Relaxed structures from a DFT study of these cases:
- MoOCl4 adsorbed on a full inhibitor layer of aniline (bound by aniline → C6H6N* + ½ H2; 2.7 per nm²) on bare W(110)
- the reaction [C6H5N]H* + MoOCl4 → [C6H5N]MoCl4(OH)* at a full inhibitor layer of aniline (bound by aniline → C6H6N* + ½ H2; 2.7 per nm²) on bare W(110)
- the reaction MoOCl4 → MoOCl3* + Cl* at a full inhibitor layer of aniline (bound by aniline → C6H6N* + ½ H2; 2.7 per nm²) on bare W(110)
- MoOCl4 adsorbed on a full inhibitor layer of aniline (bound by aniline → C6H6N* + ½ H2; 2.7 per nm²), less one molecule per cell, on bare W(110)
- the reaction MoOCl4 → MoOCl3* + Cl* at a full inhibitor layer of aniline (bound by aniline → C6H6N* + ½ H2; 2.7 per nm²), less one molecule per cell, on bare W(110)

They can include metastable forms and reference structures, such as a clean host or a free molecule. Learned potentials proposed many of the starting structures, and made any amorphous part.

A slab (C18Cl4H18MoN3OW84), relaxed in r2SCAN+rVV10 with the first 42 atoms held:
129
Lattice="12.9382 0 0 -5.9863 11.47 0 0 0 25" pbc="T T F"
W 3.862 0.273 6
W 11.586 0.819 6
W 6.373 1.365 6
W 1.159 1.912 6
W 8.883 2.458 6
W 3.669 3.004 6
W -1.545 3.55 6
W 6.179 4.096 6
W 0.965 4.643 6
W 8.69 5.189 6
W 3.476 5.735 6
W -1.738 6.281 6
W 5.986 6.827 6
W 0.772 7.374 6
W 8.497 7.92 6
W 3.283 8.466 6
W -1.931 9.012 6
W 5.793 9.558 6
W 0.579 10.104 6
W -4.635 10.651 6
W 3.09 11.197 6
W 0 0 8.235
W 7.724 0.546 8.235
W 2.51 1.092 8.235
W 10.235 1.639 8.235
W 5.021 2.185 8.235
W -0.193 2.731 8.235
W 7.531 3.277 8.235
W 2.317 3.823 8.235
W 10.042 4.37 8.235
W 4.828 4.916 8.235
W -0.386 5.462 8.235
W 7.338 6.008 8.235
W 2.124 6.554 8.235
W -3.09 7.101 8.235
W 4.635 7.647 8.235
W -0.579 8.193 8.235
W 7.145 8.739 8.235
W 1.931 9.285 8.235
W -3.283 9.832 8.235
W 4.441 10.378 8.235
W -0.772 10.924 8.235
W 3.873 0.269 10.435
W 11.597 0.833 10.45
W 3.286 8.456 10.429
W 0.588 10.098 10.438
W 3.122 11.18 10.425
W 6.359 1.359 10.462
W 1.153 1.918 10.524
W 8.887 2.464 10.484
W 3.646 3.009 10.474
W -1.546 3.554 10.466
W 6.205 4.084 10.457
W 0.968 4.642 10.484
W 8.702 5.201 10.485
W 3.462 5.742 10.474
W -1.753 6.278 10.504
W 5.995 6.825 10.46
W 0.75 7.381 10.456
W 8.479 7.916 10.474
W -1.938 9.009 10.483
W 5.806 9.555 10.509
W -4.629 10.654 10.491
W 7.845 0.505 12.613
W 10.254 1.661 12.622
W 5.016 2.17 12.638
W 4.849 4.875 12.622
W -0.475 5.466 12.647
W 2.116 6.563 12.598
W -3.29 9.832 12.61
W 4.414 10.421 12.584
W 2.636 1.065 12.693
W -0.137 2.766 12.67
W 7.492 3.258 12.68
W 7.301 5.997 12.68
W 4.616 7.64 12.697
W -0.568 8.289 12.669
W 7.092 8.742 12.687
W 1.936 9.258 12.654
W -0.703 10.932 12.701
W 12.819 0.008 12.816
W 2.292 3.891 12.837
W 10.009 4.367 12.76
W -3.126 7.15 12.805
N 6.256 2.182 14.343
N 1.061 3.07 14.433
N 2.622 5.55 14.383
C 6.543 0.775 14.54
C 3.983 5.984 14.583
C -5.049 10.334 14.613
C -3.698 11.001 14.576
C 1.077 1.671 14.658
Cl -0.221 6.813 14.703
C 2.321 10.515 14.731
C 7.939 0.456 14.767
C 2.348 0.989 14.813
Cl 9.985 2.888 14.812
C 4.942 4.927 14.809
O -3.088 7.277 14.788
C -0.084 9.885 14.836
C 6.345 5.302 14.856
C 6.748 6.669 14.887
C 4.324 7.359 14.886
C 5.719 7.709 14.866
C 1.336 9.477 14.862
C -0.474 11.275 14.862
C -0.16 1.025 14.993
Mo -2.301 5.6 15.024
H 7.93 9.299 14.967
H 3.327 10.299 15.103
H -2.918 10.435 15.093
C 6.737 11.092 15.064
H 6.079 2.696 15.205
H 0.624 3.612 15.192
H 2.052 5.532 15.23
H 8.534 1.148 15.343
H 11.954 1.632 15.34
H 4.583 4.048 15.335
H 7.048 4.604 15.296
H 3.593 8.012 15.343
H 5.968 8.644 15.35
H -0.786 9.223 15.332
H 4.634 0.118 15.41
H 7.684 6.892 15.387
H 3.048 1.408 15.529
H 1.584 8.615 15.472
H 5.887 10.602 15.518
Cl -0.718 4.559 16.58
Cl 9.022 5.232 16.719

A slab (C18Cl4H18MoN3OW84, net moment 0.8 μB), relaxed in r2SCAN+rVV10 with the first 42 atoms held:
129
Lattice="12.9382 0 0 -5.9863 11.47 0 0 0 25" pbc="T T F"
W 3.862 0.273 6
W 11.586 0.819 6
W 6.373 1.365 6
W 1.159 1.912 6
W 8.883 2.458 6
W 3.669 3.004 6
W -1.545 3.55 6
W 6.179 4.096 6
W 0.965 4.643 6
W 8.69 5.189 6
W 3.476 5.735 6
W -1.738 6.281 6
W 5.986 6.827 6
W 0.772 7.374 6
W 8.497 7.92 6
W 3.283 8.466 6
W -1.931 9.012 6
W 5.793 9.558 6
W 0.579 10.104 6
W -4.635 10.651 6
W 3.09 11.197 6
W 0 0 8.235
W 7.724 0.546 8.235
W 2.51 1.092 8.235
W 10.235 1.639 8.235
W 5.021 2.185 8.235
W -0.193 2.731 8.235
W 7.531 3.277 8.235
W 2.317 3.823 8.235
W 10.042 4.37 8.235
W 4.828 4.916 8.235
W -0.386 5.462 8.235
W 7.338 6.008 8.235
W 2.124 6.554 8.235
W -3.09 7.101 8.235
W 4.635 7.647 8.235
W -0.579 8.193 8.235
W 7.145 8.739 8.235
W 1.931 9.285 8.235
W -3.283 9.832 8.235
W 4.441 10.378 8.235
W -0.772 10.924 8.235
W 3.873 0.274 10.438
W -1.523 3.557 10.427
W 3.289 8.455 10.44
W 0.592 10.108 10.427
W 3.124 11.176 10.431
W 11.598 0.825 10.461
W 6.351 1.356 10.452
W 1.156 1.92 10.525
W 8.88 2.451 10.474
W 3.645 3.016 10.484
W 6.198 4.091 10.481
W 0.971 4.652 10.496
W 8.684 5.203 10.477
W 3.462 5.747 10.485
W -1.754 6.274 10.479
W 5.993 6.821 10.471
W 0.75 7.384 10.452
W 8.477 7.905 10.495
W -1.932 9.019 10.471
W 5.809 9.548 10.517
W -4.625 10.653 10.494
W 7.853 0.53 12.609
W 10.268 1.662 12.63
W -0.17 2.788 12.636
W 10.044 4.334 12.597
W 2.077 6.576 12.63
W -0.579 8.263 12.587
W -3.279 9.853 12.63
W 4.41 10.421 12.595
W 2.639 1.066 12.711
W 5.023 2.161 12.663
W 7.462 3.207 12.674
W 4.857 4.875 12.661
W -0.462 5.532 12.712
W -3.09 7.173 12.738
W 4.636 7.622 12.72
W 7.09 8.743 12.684
W 1.936 9.25 12.661
W -0.686 10.938 12.697
W 12.854 0.043 12.81
W 2.269 3.897 12.832
W 7.312 6.01 12.816
O 8.411 4.568 13.889
N 6.217 2.108 14.393
N 1.013 3.013 14.403
N 2.572 5.588 14.394
C 6.568 0.708 14.559
C 1.083 1.603 14.613
C 3.931 6.011 14.59
C -4.969 10.282 14.609
C -3.632 10.985 14.6
C 0.074 9.764 14.73
C 2.437 10.528 14.686
C 7.985 0.455 14.763
C 2.381 0.977 14.825
Mo -2.728 5.486 14.836
C 1.503 9.437 14.832
C -0.408 11.14 14.843
Cl 10.399 2.945 14.91
C 4.853 4.941 14.902
C 4.3 7.385 14.895
C 5.705 7.698 14.891
C -0.117 0.923 15.023
H 8.016 9.248 14.961
H 3.461 10.359 15.043
C 6.211 5.299 15.118
C 6.685 6.619 15.052
H -0.59 9.005 15.147
C 6.813 11.004 15.08
H 0.633 3.55 15.182
H 1.998 5.588 15.235
Cl -2.897 7.868 15.18
H -2.857 10.459 15.155
H 8.566 1.176 15.324
H 6.074 2.615 15.265
H 4.447 4.04 15.346
Cl -0.381 5.743 15.297
H 3.584 8.056 15.346
H 11.996 1.5 15.401
H 5.966 8.638 15.357
H 6.897 4.557 15.502
H 1.76 8.588 15.457
H 5.971 10.492 15.525
H -1.265 11.379 15.461
H 3.044 1.404 15.571
H 7.601 6.839 15.587
Cl 9.183 5.183 16.999

A slab (C18Cl4H18MoN3OW84), relaxed in r2SCAN+rVV10 with the first 42 atoms held:
129
Lattice="12.9382 0 0 -5.9863 11.47 0 0 0 25" pbc="T T F"
W 3.862 0.273 6
W 11.586 0.819 6
W 6.373 1.365 6
W 1.159 1.912 6
W 8.883 2.458 6
W 3.669 3.004 6
W -1.545 3.55 6
W 6.179 4.096 6
W 0.965 4.643 6
W 8.69 5.189 6
W 3.476 5.735 6
W -1.738 6.281 6
W 5.986 6.827 6
W 0.772 7.374 6
W 8.497 7.92 6
W 3.283 8.466 6
W -1.931 9.012 6
W 5.793 9.558 6
W 0.579 10.104 6
W -4.635 10.651 6
W 3.09 11.197 6
W 0 0 8.235
W 7.724 0.546 8.235
W 2.51 1.092 8.235
W 10.235 1.639 8.235
W 5.021 2.185 8.235
W -0.193 2.731 8.235
W 7.531 3.277 8.235
W 2.317 3.823 8.235
W 10.042 4.37 8.235
W 4.828 4.916 8.235
W -0.386 5.462 8.235
W 7.338 6.008 8.235
W 2.124 6.554 8.235
W -3.09 7.101 8.235
W 4.635 7.647 8.235
W -0.579 8.193 8.235
W 7.145 8.739 8.235
W 1.931 9.285 8.235
W -3.283 9.832 8.235
W 4.441 10.378 8.235
W -0.772 10.924 8.235
W 11.59 0.838 10.448
W 0.762 7.395 10.42
W 3.288 8.447 10.436
W 0.58 10.098 10.435
W 3.114 11.174 10.423
W 3.864 0.263 10.454
W 6.356 1.361 10.477
W 1.15 1.912 10.531
W 8.879 2.464 10.503
W 3.65 3.002 10.474
W -1.547 3.551 10.481
W 6.198 4.077 10.454
W 0.982 4.628 10.471
W 8.687 5.181 10.479
W 3.472 5.742 10.478
W -1.754 6.288 10.452
W 5.999 6.812 10.459
W 8.482 7.927 10.483
W -1.939 9.029 10.495
W 5.803 9.556 10.508
W -4.628 10.659 10.513
W -0.36 5.54 12.547
W 7.808 0.453 12.624
W 10.198 1.612 12.607
W 4.877 4.849 12.634
W 2.091 6.57 12.637
W 1.922 9.227 12.638
W 4.402 10.412 12.587
W 2.605 1.078 12.698
W 5.021 2.143 12.662
W 10.05 4.389 12.732
W 7.343 5.972 12.695
W -3.138 7.111 12.679
W 4.65 7.614 12.703
W -0.59 8.197 12.671
W 7.069 8.745 12.657
W -3.291 9.857 12.705
W -0.709 10.895 12.717
W 12.778 0.023 12.807
W -0.15 2.757 12.763
W 7.526 3.212 12.775
W 2.335 3.919 12.815
O -1.182 4.269 13.936
N 6.194 2.047 14.392
N 2.721 5.583 14.359
N 1.153 3.236 14.462
C 6.509 0.633 14.558
Cl 9.345 2.997 14.587
C 4.088 5.993 14.562
Mo -1.775 6.186 14.625
C 2.337 10.402 14.75
C -5.133 10.533 14.705
C -3.78 11.163 14.669
C 7.918 0.334 14.777
C 2.3 1.138 14.849
C 1.082 1.872 14.756
C 5.022 4.905 14.819
C 5.864 7.673 14.813
C -0.034 9.714 14.783
C -0.216 1.271 14.918
C 6.431 5.25 14.914
C 6.865 6.601 14.912
C 4.449 7.365 14.869
C 1.384 9.349 14.855
C -0.484 11.096 14.869
Cl -3.054 8.267 14.981
C 6.634 11.315 15.026
H 0.659 3.857 15.107
H 7.799 9.519 15.094
H 3.352 10.209 15.108
H 2.115 5.604 15.19
H -0.701 8.976 15.22
H -3.023 10.636 15.238
H 11.904 1.893 15.264
H 6.06 2.554 15.267
H 6.126 8.611 15.291
H 8.497 1.011 15.386
H 3.095 1.569 15.449
H 4.633 4.055 15.37
H 7.11 4.538 15.373
H 7.797 6.81 15.423
H 3.754 8.01 15.391
H 1.619 8.435 15.388
H 5.786 10.864 15.524
H -1.347 11.361 15.467
Cl 0.174 6.304 16.16
Cl 9.865 5.448 16.515
